## ZnBa2H6 [P-3m1], +2.4% biaxial strain in the (0001) plane
r²SCAN+D4 results
min. optical phonon freq. at Γ (imag. as negative): 97.82 1/cm
one-third of the trace of the high-frequency dielectric tensor: 5.211
zero-frequency electronic refractive index (directional average): 2.283

## CdAuCuGeS3Te [P1], at 2 GPa
DFT-HSE06 results
min. optical phonon freq. at Γ (imag. as negative): 17.94 1/cm

## diyttrium carbide electride, +4.5% shear strain between [11-20] and [1-100]
DFT-HSE06 results
min. optical phonon freq. at Γ (imag. as negative): 126.5 1/cm

## Bi2As2STe5 [R3m]
rVV10 results
min. optical phonon freq. at Γ (imag. as negative): 17.49 1/cm

## MoVTa10 [C2/m]
DFT-PBEsol results
min. optical phonon freq. at Γ (imag. as negative): 86.35 1/cm

## Cs2BaSn2Te4 [C2/m]
DFT-HSE06 results
min. optical phonon freq. at Γ (imag. as negative): 30.34 1/cm

## ordered Hf0.5Ti0.5SiC2 [P3m1]
DFT-HSE06 results
min. optical phonon freq. at Γ (imag. as negative): 43.86 1/cm

## Rh2In3 [P-3m1], -0.8% uniaxial strain along [0001]
DFT-HSE06 results
min. optical phonon freq. at Γ (imag. as negative): 105.4 1/cm

## In4N2PSb [P3m1]
DFT-PBEsol results
min. optical phonon freq. at Γ (imag. as negative): 23.02 1/cm

## phi-AgIn2 [I4/mcm], -3% biaxial strain in the (110) plane
PET-OMAD-S (machine-learned potential) results
min. optical phonon freq. at Γ (imag. as negative): 40.87 1/cm

## MgLa2GeO6 [C2/m]
MACE-MPA-0 (machine-learned potential) results
min. optical phonon freq. at Γ (imag. as negative): 66.86 1/cm

## Cd3Zn4Te7 [R3m]
Stillinger-Weber (force field) results
min. optical phonon freq. at Γ (imag. as negative): 20.91 1/cm

## germanium difluoride [P212121]
rVV10 results
min. optical phonon freq. at Γ (imag. as negative): 53.29 1/cm

## Li2KF3 [I4/mmm], on the lattice of RbLi2F3
DFT-PBEsol results
min. optical phonon freq. at Γ (imag. as negative): 74.23 1/cm
one-third of the trace of the high-frequency dielectric tensor: 2.044
zero-frequency electronic refractive index (directional average): 1.430
Δn (ne − no): -0.001

## MnWV2Ta2 [P4mm]
DFT-PBEsol results
min. optical phonon freq. at Γ (imag. as negative): 63.79 1/cm

## GaNi4Sc [Cmmm]
DFT-PBEsol results
min. optical phonon freq. at Γ (imag. as negative): 81.87 1/cm
e-ph coupling constant: 0.205
conduction-electron mean free path at 300 K: 9.573 nm

## CrB4 [Immm], +0.8% biaxial strain in the (001) plane
DFT-PBEsol results
min. optical phonon freq. at Γ (imag. as negative): 381.9 1/cm

## Zr3LuN4 [Pm-3m]
MACE-MPA-0 (machine-learned potential) results
min. optical phonon freq. at Γ (imag. as negative): 152.6 1/cm

## In2Al2PAs3 [P-4m2], +1% biaxial strain in the (110) plane
PBEsol+D4 results
min. optical phonon freq. at Γ (imag. as negative): 53.92 1/cm

## Ag3NbS2Te2 [C2]
DFT-HSE06 results
min. optical phonon freq. at Γ (imag. as negative): 26.60 1/cm

## PtRu2 [P-6m2]
DFT-HSE06 results
min. optical phonon freq. at Γ (imag. as negative): 59.50 1/cm

## In2Ga2S5Se [C2], -4.5% uniaxial strain along [100], other dimensions held
DFT-PBEsol results
min. optical phonon freq. at Γ (imag. as negative): 56.73 1/cm

## Cu2ThK2S4 [C2/m], at 1.5 GPa
DFT-HSE06 results
min. optical phonon freq. at Γ (imag. as negative): 75.79 1/cm

## Mg6Ni3RhCo2 [Immm]
PET-MAD-S 1.6 (machine-learned potential) results
min. optical phonon freq. at Γ (imag. as negative): 70.76 1/cm